Within r²SCAN+rVV10, LaAuS2 (Pnnm) is found to have a calculated minimum direct band gap with spin-orbit coupling of 1.55 eV.

Electrons in GaSiTe3 (#162) was studied in HSE06 with spin–orbit coupling, where its thermopower S with 1e+18 carriers/cm³ at 600 K equals -303 uV/K, its thermopower S with 1e+19 carriers/cm³ at 600 K equals -364 uV/K, its thermopower S with 1e+20 carriers/cm³ at 600 K equals -185 uV/K and its thermopower S with 1e+21 carriers/cm³ at 600 K equals -56 uV/K.